DFT results

We ran DFT (PBEsol) on triclinic Cs1 K1 S1 Sb2 Se1 Te2 (P1) and found that its isotropic aggregate VS is 1.070 km s⁻¹ and its Debye temperature derived from elastic moduli is 106.4 K.
We ran PET-OMAD-S (machine-learned potential) on Mg2SnGeP4 (I-4) and found that its isotropic aggregate VS is 2.871 km s⁻¹ and its Debye temperature derived from elastic moduli is 334.6 K.